First-principles data

compound; system; theory; remark; result
short-circuited Ru(0001)/wurtzite Al0.67Sc0.33N(0001)/Ru(0001) capacitor; 6 cation planes thick, ordered alloy with zigzag chains of the rarer cation, hcp Ru strained to fit the film, abrupt single-domain model, at the interface that the polarization points away from; r2SCAN+rVV10; not checked against measurements; "vertical distance between the outermost film cations and the electrode's surface plane 2.56 Å; buckling of the first electrode layer 0.21 Å; Q_Bader/A of the electrode's nearer half 2.07 e/nm²; average atoms-in-molecules (AIM) charge q(N) of the film's outermost nitrogen -1.92 e; largest outward offset of the film's N from its terminal cation layer 0.81 Å"
polar Pca2_1 Hf0.5Zr0.5O2(001) slab between the Ta faces of two TaN(111) electrodes shorted together; 8 cation planes thick, ordered alloy, rock-salt TaN strained to fit the film, abrupt single-domain model, polarization counted from cubic fluorite, at the interface that the polarization points away from; r2SCAN+rVV10; "not checked against measurements; an electrode reconstructed"; "vertical distance between the outermost film cations and the electrode's surface plane 2.83 Å; buckling of the first electrode layer 0.09 Å; Q_Bader/A of the electrode's nearer half 5.06 e/nm²; average atoms-in-molecules (AIM) charge q(O) of the film's outermost oxygen -1.35 e; largest outward offset of the film's O from its terminal cation layer 1.57 Å"